Computed values

At the AM05 level, AuTe2Y (P-3m1) (remark: doubtful: the cell is unstable against strain in DFT) shows an elastic constant C44 of 19.67 GPa, a Poisson's ratio (Hill average) of 0.381, a longitudinal speed of sound in a polycrystal of 3.371 km/s, a transverse speed of sound in a polycrystal of 1.479 km/s and an elastic Debye temperature of 165.5 K.
According to MACE-MPA-0 (machine-learned potential), HfO6TaZr (I4mm) has an elastic constant C44 of 40.68 GPa, a Poisson's ratio (Hill average) of 0.351, a longitudinal speed of sound in a polycrystal of 6.427 km/s, a transverse speed of sound in a polycrystal of 3.082 km/s and an elastic Debye temperature of 465.3 K.
At the MACE-MPA-0 (machine-learned potential) level, Rh3V2 (I4/mmm) shows an elastic constant C44 of 97.45 GPa, a Poisson's ratio (Hill average) of 0.315, a longitudinal speed of sound in a polycrystal of 5.728 km/s, a transverse speed of sound in a polycrystal of 2.978 km/s and an elastic Debye temperature of 414.1 K.
According to PET-OMat-S+D3(BJ) (machine-learned potential), Be2Mg5Se3Te4 (R3m) has an elastic constant C44 of 9.55 GPa, a Poisson's ratio (Hill average) of 0.353, a longitudinal speed of sound in a polycrystal of 4.118 km/s, a transverse speed of sound in a polycrystal of 1.963 km/s and an elastic Debye temperature of 220.2 K.
According to SevenNet-l3i5 (machine-learned potential), AuLiO4Sr2 (P4/mmm) has an elastic constant C44 of 29.35 GPa, a Poisson's ratio (Hill average) of 0.265, a longitudinal speed of sound in a polycrystal of 4.627 km/s, a transverse speed of sound in a polycrystal of 2.616 km/s and an elastic Debye temperature of 355.6 K.
At the SevenNet-0 (machine-learned potential) level, O6ScSr2Ta (P4/mmm) shows an elastic constant C44 of 62.82 GPa, a Poisson's ratio (Hill average) of 0.267, a longitudinal speed of sound in a polycrystal of 6.550 km/s, a transverse speed of sound in a polycrystal of 3.692 km/s and an elastic Debye temperature of 511.5 K.
At the SevenNet-0 (machine-learned potential) level, Co2NbPt (P4/mmm) (same cell size and shape as VCo2Pt) shows an elastic constant C44 of 82.98 GPa, a Poisson's ratio (Hill average) of 0.406, a longitudinal speed of sound in a polycrystal of 6.204 km/s, a transverse speed of sound in a polycrystal of 2.464 km/s and an elastic Debye temperature of 359.7 K.
According to SevenNet-0 (machine-learned potential), CoLaPdSb2 (P4/nmm) has an elastic constant C44 of 27.91 GPa, a Poisson's ratio (Hill average) of 0.390, a longitudinal speed of sound in a polycrystal of 4.040 km/s, a transverse speed of sound in a polycrystal of 1.716 km/s and an elastic Debye temperature of 207.8 K.